DFT results

Compound	Symmetry	Case	Theory	Remark	Result
zinc-blende GeSi	F-43m	B on Ge's site, ordered model, charge -1, no free-carrier scattering, 1e20 defects/cm³	HSE06 (partly with r²SCAN force constants) + T-matrix and Boltzmann transport	the same calculation in r2SCAN missed its lab check on dopants that give free carriers; the real, disordered material conducts heat much less well	average phonon-defect relaxation rate 1/τ at 0.5 THz, mass mismatch only 0.0067 ns⁻¹; average phonon-defect relaxation rate 1/τ at 1 THz, mass mismatch only 0.11 ns⁻¹; average phonon-defect relaxation rate 1/τ at 1.5 THz, mass mismatch only 0.53 ns⁻¹; average phonon-defect relaxation rate 1/τ at 2 THz, mass mismatch only 1.8 ns⁻¹; average phonon-defect relaxation rate 1/τ at 3 THz, mass mismatch only 14 ns⁻¹; average phonon-defect relaxation rate 1/τ at 4 THz, mass mismatch only 58 ns⁻¹
GaN	-	Cl<sub>N</sub> defect, charge +2, defect conc. 1E20 cm-3, w/o free-carrier scattering	HSE06 (partly with r²SCAN force constants) + T-matrix and Boltzmann transport	the same calculation in r2SCAN missed its lab check on dopants that give free carriers	average phonon-defect relaxation rate 1/τ at 1 THz, mass mismatch only 0.0040 ns⁻¹; average phonon-defect relaxation rate 1/τ at 1.5 THz, mass mismatch only 0.021 ns⁻¹; average phonon-defect relaxation rate 1/τ at 2 THz, mass mismatch only 0.066 ns⁻¹; average phonon-defect relaxation rate 1/τ at 3 THz, mass mismatch only 0.36 ns⁻¹; average phonon-defect relaxation rate 1/τ at 4 THz, mass mismatch only 1.5 ns⁻¹; average phonon-defect relaxation rate 1/τ at 6 THz, mass mismatch only 1.9 ns⁻¹
Si	-	In<sub>Si</sub> defect, charge -1, defect conc. 1E20 cm-3, w/o free-carrier scattering	HSE06 (partly with r²SCAN force constants) + T-matrix and Boltzmann transport	the same calculation in r2SCAN missed its lab check on dopants that give free carriers	average phonon-defect relaxation rate 1/τ at 1 THz, mass mismatch only 0.29 ns⁻¹; average phonon-defect relaxation rate 1/τ at 1.5 THz, mass mismatch only 2.0 ns⁻¹; average phonon-defect relaxation rate 1/τ at 2 THz, mass mismatch only 11 ns⁻¹; average phonon-defect relaxation rate 1/τ at 3 THz, mass mismatch only 290 ns⁻¹; average phonon-defect relaxation rate 1/τ at 4 THz, mass mismatch only 90 ns⁻¹; average phonon-defect relaxation rate 1/τ at 6 THz, mass mismatch only 59 ns⁻¹
MgO	Fm-3m	Hf on Mg's site, charge +2, no free-carrier scattering, 1e20 defects/cm³	r²SCAN + T-matrix and Boltzmann transport	this method missed its lab check on dopants that give free carriers	average phonon-defect relaxation rate 1/τ at 2 THz, mass mismatch only 8.5 ns⁻¹; average phonon-defect relaxation rate 1/τ at 3 THz, mass mismatch only 320 ns⁻¹; average phonon-defect relaxation rate 1/τ at 4 THz, mass mismatch only 230 ns⁻¹; average phonon-defect relaxation rate 1/τ at 6 THz, mass mismatch only 48 ns⁻¹; average phonon-defect relaxation rate 1/τ at 8 THz, mass mismatch only 27 ns⁻¹; average phonon-defect relaxation rate 1/τ at 12 THz, mass mismatch only 22 ns⁻¹
ZB InP	-	Er on In's site, neutral, 1e20 defects/cm³	PBEsol (partly with r²SCAN force constants) + T-matrix and Boltzmann transport	the same calculation in r2SCAN missed its lab check	average phonon-defect relaxation rate 1/τ at 0.5 THz, mass mismatch only 0.014 ns⁻¹; average phonon-defect relaxation rate 1/τ at 1 THz, mass mismatch only 0.42 ns⁻¹; average phonon-defect relaxation rate 1/τ at 1.5 THz, mass mismatch only 11 ns⁻¹; average phonon-defect relaxation rate 1/τ at 2 THz, mass mismatch only 11 ns⁻¹; average phonon-defect relaxation rate 1/τ at 3 THz, mass mismatch only 1.2 ns⁻¹
InAs	-	Zn<sub>In</sub> defect, charge -1, defect conc. 1E20 cm-3, w/o free-carrier scattering	PBEsol (partly with r²SCAN force constants) + T-matrix and Boltzmann transport	the same calculation in r2SCAN missed its lab check on dopants that give free carriers; the change in the bonds probably reaches beyond the atoms calculated; the host's gap nearly or wholly closes in this functional	average phonon-defect relaxation rate 1/τ at 0.5 THz, mass mismatch only 0.014 ns⁻¹; average phonon-defect relaxation rate 1/τ at 1 THz, mass mismatch only 0.39 ns⁻¹; average phonon-defect relaxation rate 1/τ at 1.5 THz, mass mismatch only 7.8 ns⁻¹; average phonon-defect relaxation rate 1/τ at 2 THz, mass mismatch only 15 ns⁻¹
C	Fd-3m	Er on C's site, charge -1, no free-carrier scattering, 1e20 defects/cm³	PBEsol (partly with r²SCAN force constants) + T-matrix and Boltzmann transport	the same calculation in r2SCAN missed its lab check on dopants that give free carriers; from a small supercell, whose images affect the defect strongly	average phonon-defect relaxation rate 1/τ at 4 THz, mass mismatch only 21 ns⁻¹; average phonon-defect relaxation rate 1/τ at 6 THz, mass mismatch only 1100 ns⁻¹; average phonon-defect relaxation rate 1/τ at 8 THz, mass mismatch only 270 ns⁻¹; average phonon-defect relaxation rate 1/τ at 12 THz, mass mismatch only 75 ns⁻¹; average phonon-defect relaxation rate 1/τ at 16 THz, mass mismatch only 55 ns⁻¹; average phonon-defect relaxation rate 1/τ at 24 THz, mass mismatch only 80 ns⁻¹
3C-SiC	-	Fe<sub>C</sub> defect, charge state +1, 1 unpaired electron, off-center Fe, resembling a vacancy-interstitial pair, phonon-carrier scattering neglected, defect concentration 1×10²⁰ cm⁻³	HSE06 (partly with r²SCAN force constants) + T-matrix and Boltzmann transport	the same calculation in r2SCAN missed its lab check on dopants that give free carriers; leaves out scattering by the defect's spin or reorientation; from a small supercell, whose images affect the defect strongly	average phonon-defect relaxation rate 1/τ at 2 THz, mass mismatch only 0.18 ns⁻¹; average phonon-defect relaxation rate 1/τ at 3 THz, mass mismatch only 1.1 ns⁻¹; average phonon-defect relaxation rate 1/τ at 4 THz, mass mismatch only 4.6 ns⁻¹; average phonon-defect relaxation rate 1/τ at 6 THz, mass mismatch only 60 ns⁻¹; average phonon-defect relaxation rate 1/τ at 8 THz, mass mismatch only 120 ns⁻¹; average phonon-defect relaxation rate 1/τ at 12 THz, mass mismatch only 45 ns⁻¹
GaInZnO<sub>4</sub>	R3m	S<sub>O</sub> defect, ordered cell, site: O, coordination: 1 Ga + 3 Zn, charge: 0, defect conc.: 1E+20 cm-3	HSE06 (partly with r²SCAN force constants) + T-matrix and Boltzmann transport	the same calculation in r2SCAN missed its lab check; the real, disordered material conducts heat much less well	average phonon-defect relaxation rate 1/τ at 0.5 THz, mass mismatch only 0.00029 ns⁻¹; average phonon-defect relaxation rate 1/τ at 1 THz, mass mismatch only 0.0046 ns⁻¹; average phonon-defect relaxation rate 1/τ at 1.5 THz, mass mismatch only 0.023 ns⁻¹; average phonon-defect relaxation rate 1/τ at 2 THz, mass mismatch only 0.079 ns⁻¹; average phonon-defect relaxation rate 1/τ at 3 THz, mass mismatch only 0.48 ns⁻¹; average phonon-defect relaxation rate 1/τ at 4 THz, mass mismatch only 1.4 ns⁻¹
beta-Ga2O3	C2/m	Mg on Ga's site, octahedral Ga site, charge -1, no free-carrier scattering, 1e20 defects/cm³	PBEsol (partly with r²SCAN force constants) + T-matrix and Boltzmann transport	the same calculation in r2SCAN missed its lab check on dopants that give free carriers; the longest shear waves are probably too slow	average phonon-defect relaxation rate 1/τ at 1 THz, mass mismatch only 0.037 ns⁻¹
alpha-Al2O3	R-3c	Cu on Al's site, neutral, 2 unpaired electrons, 1e20 defects/cm³	PBEsol (partly with r²SCAN force constants) + T-matrix and Boltzmann transport	the same calculation in r2SCAN missed its lab check; leaves out scattering by the defect's spin or reorientation	average phonon-defect relaxation rate 1/τ at 2 THz, mass mismatch only 0.17 ns⁻¹; average phonon-defect relaxation rate 1/τ at 3 THz, mass mismatch only 1.1 ns⁻¹; average phonon-defect relaxation rate 1/τ at 4 THz, mass mismatch only 5.3 ns⁻¹; average phonon-defect relaxation rate 1/τ at 6 THz, mass mismatch only 92 ns⁻¹; average phonon-defect relaxation rate 1/τ at 8 THz, mass mismatch only 75 ns⁻¹; average phonon-defect relaxation rate 1/τ at 12 THz, mass mismatch only 33 ns⁻¹
wurtzite ZnO	P63mc	Ca on Zn's site, neutral, 1e20 defects/cm³	PBEsol (partly with r²SCAN force constants) + T-matrix and Boltzmann transport	the same calculation in r2SCAN missed its lab check; the longest shear waves are probably too slow	average phonon-defect relaxation rate 1/τ at 0.5 THz, mass mismatch only 0.0019 ns⁻¹; average phonon-defect relaxation rate 1/τ at 1 THz, mass mismatch only 0.028 ns⁻¹
bixbyite In2O3	Ia-3	Si on In's site, S6-symmetric In site, charge +1, no free-carrier scattering, 1e20 defects/cm³	HSE06 (partly with r²SCAN force constants) + T-matrix and Boltzmann transport	the same calculation in r2SCAN missed its lab check on dopants that give free carriers	average phonon-defect relaxation rate 1/τ at 0.5 THz, mass mismatch only 0.0082 ns⁻¹; average phonon-defect relaxation rate 1/τ at 1 THz, mass mismatch only 0.12 ns⁻¹; average phonon-defect relaxation rate 1/τ at 1.5 THz, mass mismatch only 0.59 ns⁻¹; average phonon-defect relaxation rate 1/τ at 2 THz, mass mismatch only 1.8 ns⁻¹; average phonon-defect relaxation rate 1/τ at 3 THz, mass mismatch only 15 ns⁻¹; average phonon-defect relaxation rate 1/τ at 4 THz, mass mismatch only 26 ns⁻¹
Ge	-	Ca<sub>Ge</sub> defect, 1E20 defects/cm3 of charge -2, Ca shifted off its lattice site (interstitial-like, adjacent vacancy), phonon scattering by carriers not included	r²SCAN + T-matrix and Boltzmann transport	this method missed its lab check on dopants that give free carriers	average phonon-defect relaxation rate 1/τ at 0.5 THz, mass mismatch only 0.0022 ns⁻¹; average phonon-defect relaxation rate 1/τ at 1 THz, mass mismatch only 0.037 ns⁻¹; average phonon-defect relaxation rate 1/τ at 1.5 THz, mass mismatch only 0.23 ns⁻¹; average phonon-defect relaxation rate 1/τ at 2 THz, mass mismatch only 1.6 ns⁻¹; average phonon-defect relaxation rate 1/τ at 3 THz, mass mismatch only 8.3 ns⁻¹; average phonon-defect relaxation rate 1/τ at 4 THz, mass mismatch only 6.6 ns⁻¹
zinc-blende BP	F-43m	Ti<sub>B</sub> defect, defect charge +1, Ti in a relaxed off-site position, scattering by free carriers excluded, 1e20 defects per cm³	r²SCAN + T-matrix and Boltzmann transport	this method missed its lab check on dopants that give free carriers	average phonon-defect relaxation rate 1/τ at 1.5 THz, mass mismatch only 0.052 ns⁻¹; average phonon-defect relaxation rate 1/τ at 2 THz, mass mismatch only 0.18 ns⁻¹; average phonon-defect relaxation rate 1/τ at 3 THz, mass mismatch only 1.1 ns⁻¹; average phonon-defect relaxation rate 1/τ at 4 THz, mass mismatch only 5.1 ns⁻¹; average phonon-defect relaxation rate 1/τ at 6 THz, mass mismatch only 91 ns⁻¹; average phonon-defect relaxation rate 1/τ at 8 THz, mass mismatch only 78 ns⁻¹
zinc-blende GaP	F-43m	Zn on Ga's site, charge -1, no free-carrier scattering, 1e20 defects/cm³	r²SCAN + T-matrix and Boltzmann transport	this method missed its lab check on dopants that give free carriers	average phonon-defect relaxation rate 1/τ at 0.5 THz, mass mismatch only 3.6e-05 ns⁻¹; average phonon-defect relaxation rate 1/τ at 1 THz, mass mismatch only 0.00064 ns⁻¹; average phonon-defect relaxation rate 1/τ at 1.5 THz, mass mismatch only 0.0040 ns⁻¹; average phonon-defect relaxation rate 1/τ at 2 THz, mass mismatch only 0.019 ns⁻¹; average phonon-defect relaxation rate 1/τ at 3 THz, mass mismatch only 0.32 ns⁻¹
GaAs	-	Cl<sub>As</sub> defect, charge q = 0, with off-site relaxation of Cl, n<sub>def</sub> = 1×10²⁰ cm⁻³	HSE06 (partly with r²SCAN force constants) + T-matrix and Boltzmann transport	the same calculation in r2SCAN missed its lab check; rough, as an atom is too loosely held to be harmonic	average phonon-defect relaxation rate 1/τ at 0.5 THz, mass mismatch only 0.0033 ns⁻¹; average phonon-defect relaxation rate 1/τ at 1 THz, mass mismatch only 0.057 ns⁻¹; average phonon-defect relaxation rate 1/τ at 1.5 THz, mass mismatch only 0.35 ns⁻¹; average phonon-defect relaxation rate 1/τ at 2 THz, mass mismatch only 2.0 ns⁻¹; average phonon-defect relaxation rate 1/τ at 3 THz, mass mismatch only 8.7 ns⁻¹; average phonon-defect relaxation rate 1/τ at 4 THz, mass mismatch only 2.6 ns⁻¹
AlN	-	Li<sub>Al</sub> defect, charge -2, defect conc. 1E20 cm-3, w/o free-carrier scattering	r²SCAN + T-matrix and Boltzmann transport	this method missed its lab check on dopants that give free carriers	average phonon-defect relaxation rate 1/τ at 2 THz, mass mismatch only 0.059 ns⁻¹; average phonon-defect relaxation rate 1/τ at 3 THz, mass mismatch only 0.28 ns⁻¹; average phonon-defect relaxation rate 1/τ at 4 THz, mass mismatch only 0.86 ns⁻¹; average phonon-defect relaxation rate 1/τ at 6 THz, mass mismatch only 4.1 ns⁻¹; average phonon-defect relaxation rate 1/τ at 8 THz, mass mismatch only 21 ns⁻¹; average phonon-defect relaxation rate 1/τ at 12 THz, mass mismatch only 81 ns⁻¹
wurtzite BeO	P6<sub>3</sub>mc	H<sub>O</sub> defect, charge +1, defect conc. 1E20 cm-3, w/o free-carrier scattering	r²SCAN + T-matrix and Boltzmann transport	this method missed its lab check on dopants that give free carriers	average phonon-defect relaxation rate 1/τ at 3 THz, mass mismatch only 0.12 ns⁻¹; average phonon-defect relaxation rate 1/τ at 4 THz, mass mismatch only 0.36 ns⁻¹; average phonon-defect relaxation rate 1/τ at 6 THz, mass mismatch only 1.6 ns⁻¹; average phonon-defect relaxation rate 1/τ at 8 THz, mass mismatch only 4.3 ns⁻¹; average phonon-defect relaxation rate 1/τ at 12 THz, mass mismatch only 25 ns⁻¹; average phonon-defect relaxation rate 1/τ at 16 THz, mass mismatch only 46 ns⁻¹
BN	F-43m	Be<sub>B</sub> defect, charge -1, defect conc. 1E20 cm-3, w/o free-carrier scattering	r²SCAN + T-matrix and Boltzmann transport	this method missed its lab check on dopants that give free carriers	average phonon-defect relaxation rate 1/τ at 3 THz, mass mismatch only 0.00045 ns⁻¹; average phonon-defect relaxation rate 1/τ at 4 THz, mass mismatch only 0.0015 ns⁻¹; average phonon-defect relaxation rate 1/τ at 6 THz, mass mismatch only 0.0078 ns⁻¹; average phonon-defect relaxation rate 1/τ at 8 THz, mass mismatch only 0.026 ns⁻¹; average phonon-defect relaxation rate 1/τ at 12 THz, mass mismatch only 0.16 ns⁻¹; average phonon-defect relaxation rate 1/τ at 16 THz, mass mismatch only 0.80 ns⁻¹
monoclinic HfO<sub>2</sub>	P2<sub>1</sub>/c	vanadium on the Hf site, charge +1, defect conc. 1E20 cm-3, w/o free-carrier scattering	HSE06 (partly with r²SCAN force constants) + T-matrix and Boltzmann transport	the same calculation in r2SCAN missed its lab check on dopants that give free carriers; the host's anharmonic force constants fit less well than usual	average phonon-defect relaxation rate 1/τ at 1.5 THz, mass mismatch only 0.52 ns⁻¹; average phonon-defect relaxation rate 1/τ at 2 THz, mass mismatch only 1.7 ns⁻¹; average phonon-defect relaxation rate 1/τ at 3 THz, mass mismatch only 10 ns⁻¹; average phonon-defect relaxation rate 1/τ at 4 THz, mass mismatch only 34 ns⁻¹; average phonon-defect relaxation rate 1/τ at 6 THz, mass mismatch only 48 ns⁻¹; average phonon-defect relaxation rate 1/τ at 8 THz, mass mismatch only 28 ns⁻¹
AlSb	F-43m	Ge on Al's site, charge +1, no free-carrier scattering, 1e20 defects/cm³	r²SCAN + T-matrix and Boltzmann transport	this method missed its lab check on dopants that give free carriers	average phonon-defect relaxation rate 1/τ at 0.5 THz, mass mismatch only 0.0099 ns⁻¹; average phonon-defect relaxation rate 1/τ at 1 THz, mass mismatch only 0.23 ns⁻¹; average phonon-defect relaxation rate 1/τ at 1.5 THz, mass mismatch only 3.4 ns⁻¹; average phonon-defect relaxation rate 1/τ at 2 THz, mass mismatch only 12 ns⁻¹; average phonon-defect relaxation rate 1/τ at 3 THz, mass mismatch only 7.0 ns⁻¹
beta-Si<sub>3</sub>N<sub>4</sub>	-	P<sub>Si</sub> defect, charge +1, defect conc. 1E20 cm-3, w/o free-carrier scattering	HSE06 (partly with r²SCAN force constants) + T-matrix and Boltzmann transport	the same calculation in r2SCAN missed its lab check on dopants that give free carriers; this method makes the pure crystal's conductivity far too high	average phonon-defect relaxation rate 1/τ at 2 THz, mass mismatch only 0.0014 ns⁻¹; average phonon-defect relaxation rate 1/τ at 3 THz, mass mismatch only 0.0095 ns⁻¹; average phonon-defect relaxation rate 1/τ at 4 THz, mass mismatch only 0.024 ns⁻¹; average phonon-defect relaxation rate 1/τ at 6 THz, mass mismatch only 0.18 ns⁻¹; average phonon-defect relaxation rate 1/τ at 8 THz, mass mismatch only 0.63 ns⁻¹; average phonon-defect relaxation rate 1/τ at 12 THz, mass mismatch only 0.77 ns⁻¹
InN	-	O<sub>N</sub> defect, charge +1, defect conc. 1E20 cm-3, w/o free-carrier scattering	PBEsol (partly with r²SCAN force constants) + T-matrix and Boltzmann transport	the same calculation in r2SCAN missed its lab check on dopants that give free carriers; the host's gap nearly or wholly closes in this functional	average phonon-defect relaxation rate 1/τ at 0.5 THz, mass mismatch only 6.4e-06 ns⁻¹; average phonon-defect relaxation rate 1/τ at 1 THz, mass mismatch only 9.9e-05 ns⁻¹; average phonon-defect relaxation rate 1/τ at 1.5 THz, mass mismatch only 0.00050 ns⁻¹; average phonon-defect relaxation rate 1/τ at 2 THz, mass mismatch only 0.0017 ns⁻¹; average phonon-defect relaxation rate 1/τ at 3 THz, mass mismatch only 0.0093 ns⁻¹; average phonon-defect relaxation rate 1/τ at 4 THz, mass mismatch only 0.0063 ns⁻¹